Simulation summary

Au2BaAs4 in Fddd / r²SCAN + SOC / magnitude of the valence-band spin splitting 0.00 meV / VB spin-splitting coefficient α 0.00 eV Å / energy separation of the spin-split conduction bands 0.00 meV / SOC-induced spin-splitting parameter α (conduction band) 0.00 eV Å
InSiSe3 in C2/m / r²SCAN + SOC / magnitude of the valence-band spin splitting 0.00 meV / VB spin-splitting coefficient α 0.00 eV Å / energy separation of the spin-split conduction bands 0.00 meV / SOC-induced spin-splitting parameter α (conduction band) 0.00 eV Å
BaBe2(AsO4)2 in P-3m1 / r²SCAN + SOC / magnitude of the valence-band spin splitting 0.00 meV / VB spin-splitting coefficient α 0.00 eV Å / energy separation of the spin-split conduction bands 0.00 meV / SOC-induced spin-splitting parameter α (conduction band) 0.00 eV Å
CdBe2BaH8 in P-3m1 / r²SCAN + SOC / magnitude of the valence-band spin splitting 0.00 meV / VB spin-splitting coefficient α 0.00 eV Å / energy separation of the spin-split conduction bands 0.00 meV / SOC-induced spin-splitting parameter α (conduction band) 0.00 eV Å
PbYCuSe2S in Cmcm / r²SCAN + SOC / magnitude of the valence-band spin splitting 0.00 meV / VB spin-splitting coefficient α 0.00 eV Å / energy separation of the spin-split conduction bands 0.00 meV / SOC-induced spin-splitting parameter α (conduction band) 0.00 eV Å
KBr7 in Cmcm / r²SCAN + SOC / magnitude of the valence-band spin splitting 0.00 meV / VB spin-splitting coefficient α 0.00 eV Å / energy separation of the spin-split conduction bands 0.00 meV / SOC-induced spin-splitting parameter α (conduction band) 0.00 eV Å
Ga2Y4O9 in Pbcn / r²SCAN + SOC / magnitude of the valence-band spin splitting 0.00 meV / VB spin-splitting coefficient α 0.00 eV Å / energy separation of the spin-split conduction bands 0.00 meV / SOC-induced spin-splitting parameter α (conduction band) 0.00 eV Å
CaLi2Rb2Br6 in C2/m / r²SCAN + SOC / magnitude of the valence-band spin splitting 0.00 meV / VB spin-splitting coefficient α 0.00 eV Å / energy separation of the spin-split conduction bands 0.00 meV / SOC-induced spin-splitting parameter α (conduction band) 0.00 eV Å